tetragonal InLaMgSiO6 [I-4] by DFT (PBEsol) (remark: doubtful) → reciprocal of the direction-averaged inverse hole effective mass 3.338 m_0
CsRbCaCl4 [I4mm] by GAM → reciprocal of the direction-averaged inverse hole effective mass 2.971 m_0
Bi2Sb2S3Se3 [Pmc21], sheet, 2 layers by DFT (PBEsol) → reciprocal of the direction-averaged inverse hole effective mass 0.518 m_0
monoclinic CdPb3SeTe3 [Cm] by DFT (PBEsol) (remark: doubtful) → reciprocal of the direction-averaged inverse hole effective mass 0.184 m_0
HfPtS4 [C2/m] by r2SCAN+D3(BJ) → reciprocal of the direction-averaged inverse hole effective mass 0.714 m_0
monoclinic Al3ScSe4Te2 [C2] by r2SCAN meta-GGA (remark: doubtful) → reciprocal of the direction-averaged inverse hole effective mass 0.393 m_0
monoclinic ordered As2Te0.5S2.5 [Cm] by r2SCAN+D3(BJ) → reciprocal of the direction-averaged inverse hole effective mass 0.476 m_0, ΔE_mix vs. C2/m As2Te3 and C2/m As2S3 11.49 meV per atom
SnSSe [C2/c], sheet, 2 layers by r2SCAN+rVV10 → reciprocal of the direction-averaged inverse hole effective mass 0.517 m_0
hexagonal ordered In0.5Ga0.5S [P63mc], atomically thin sheet, 1 layer by PBEsol+D3(BJ) → reciprocal of the direction-averaged inverse hole effective mass 3.282 m_0
trigonal Cs2SiH6 [P-3m1] by r2SCAN meta-GGA → reciprocal of the direction-averaged inverse hole effective mass 1.456 m_0
Ag2WSe4 [I-42m] by r2SCAN+rVV10 → reciprocal of the direction-averaged inverse hole effective mass 0.689 m_0
orthorhombic Zn2HgSSe2 [Imm2] by DFT (PBEsol) → reciprocal of the direction-averaged inverse hole effective mass 0.124 m_0, VRH shear modulus G 23.55 GPa, VRH-averaged elastic modulus E 62.89 GPa, ν (Hill average) 0.335, polycrystalline longitudinal elastic wave velocity vl 3.913 km s⁻¹
tetragonal ordered ZnTe0.75Se0.25 [I4mm] by TASK → reciprocal of the direction-averaged inverse hole effective mass 0.383 m_0
Ca2MgAsBi [Cmc21] by r2SCAN meta-GGA → reciprocal of the direction-averaged inverse hole effective mass 0.391 m_0
monoclinic ordered Cd0.8Zn0.2S0.8Te0.2 [C2] by r2SCAN meta-GGA → reciprocal of the direction-averaged inverse hole effective mass 0.546 m_0
rhombohedral AuBa2O2Br [R-3m] by DFT (PBEsol) (remark: doubtful) → reciprocal of the direction-averaged inverse hole effective mass 3.966 m_0
triclinic ordered AgAlS0.5Te1.5 [P1] by EV93 → reciprocal of the direction-averaged inverse hole effective mass 0.367 m_0
monoclinic ordered GaP0.5As0.5 [P21/m] by r2SCAN meta-GGA → reciprocal of the direction-averaged inverse hole effective mass 0.186 m_0
orthorhombic CsH2I [Pmmn] by OFR2 (remark: doubtful) → reciprocal of the direction-averaged inverse hole effective mass 2.350 m_0
Zn4SnSi3P8 [C2] by DFT (PBEsol) → reciprocal of the direction-averaged inverse hole effective mass 0.322 m_0, ΔE_mix vs. I-42d ZnSnP2 and I-42d ZnSiP2 13 meV per atom
KIrTe2 [C2/m] by DFT (PBEsol) (remark: doubtful) → reciprocal of the direction-averaged inverse hole effective mass 1.103 m_0
monoclinic SnZrS4 [P21/m] by r2SCAN+D3(BJ) → reciprocal of the direction-averaged inverse hole effective mass 0.997 m_0
tetragonal AlCo2Ta2Sb [I-42d] by r2SCAN meta-GGA → reciprocal of the direction-averaged inverse hole effective mass 0.668 m_0
triclinic TlAsS2 [P-1], atomically thin sheet, 1 layer by rev-vdW-DF2 → reciprocal of the direction-averaged inverse hole effective mass 1.819 m_0